With r²SCAN+U+rVV10, we obtain for the thallium neptunium vanadium bromide TlNpVBr6 (#163) an electron DOS effective mass of 17 m0, an electron effective density of states (Nc) at 300 K of 1.8e+21 per cm³, a splitting between the lowest CB and the next like-spin CB of 0.00 eV, a density of states effective mass of holes of 15 m0, a VB effective density of states at 300 K of 1.5e+21 per cm³ and an energy separation to the next valence band of the same spin of 0.00 eV.
Calculations on the rubidium copper chloride RbCuCl2 (#166) with r²SCAN+rVV10 yield an electron DOS effective mass of 0.67 m0, an electron effective density of states (Nc) at 300 K of 1.4e+19 per cm³, an energy separation to the next conduction band of 2.93 eV, a mh of 16 m0, a density of states effective mass of holes of 21 m0 and a VB effective density of states at 300 K of 2.4e+21 per cm³.